Computed values

Task: estimate the DFT-PBEsol result for W2AgNi (Pmmm).
Answer: enthalpy of formation 0.44 eV atom⁻¹

Task: estimate the rev-vdW-DF2 result for MgSnO2 (P4mm).
Answer: enthalpy of formation -1.93 eV atom⁻¹

Task: estimate the DFT (LDA) result for Ga5InN6 (P-3m1, trigonal).
Answer: enthalpy of formation -0.26 eV atom⁻¹

Task: estimate the MACE-MPA-0 (machine-learned potential) result for AlAs3Ga6P4 (R3m, rhombohedral).
Answer: enthalpy of formation -0.42 eV atom⁻¹